formula & case & functional & remark & ⁷³Ge quadrupolar coupling constant [MHz] \\
\hline
rutile GeO$_{2}$ & Ge-site Cr, charge +1, spin 1/2, about D2h symmetry, nucleus: Ge with 6 O at 1.87 to 1.96 Å, 3.46 Å from the atom with the most spin, mean of 4 alike & PBEsol on HSE06 geometries & the sign means little, as η is near 1 & -17.9 \\